ωB97M-V/C-PCM//B3LYP-D4 run on aqueous GeH(GeH3)2-H + OH⁻ reaction (Ge–H scission in a cluster model of Ge), explicit solvation by 2 further H2O, 1 mol dm⁻³ etchant, by an associative mechanism (remark: this method missed its lab check) finished: ΔG(separated reactants → reactant complex) at 25 °C = 39.7 kJ mol⁻¹, Gibbs energy of activation Δ‡G for TS1 measured from the isolated reactants (formation of the Ge-O bond, 25 °C) = 68.6 kJ mol⁻¹, ΔG(INT1, adduct) at 25 °C relative to separated reactants = 65.2 kJ mol⁻¹, second-intermediate free energy referenced to the free reactants (bond broken, entering group bonded to the centre, 25 °C) = 100.2 kJ mol⁻¹, free energy of the H-transfer transition state TS3 relative to the isolated reactants at 25 °C = 103.7 kJ mol⁻¹, Gibbs free energy of the product complex relative to the separated reactants at 25 °C = 15.8 kJ mol⁻¹